First-principles data

TiSi in P213, (110) surface
functional: DFT (r2SCAN)
specific surface energy: 1.39 J/m²

rhombohedral YZrCu2As3 (0001) in R3m, no. 160
functional: DFT (r2SCAN)
specific surface energy: 0.56 J/m²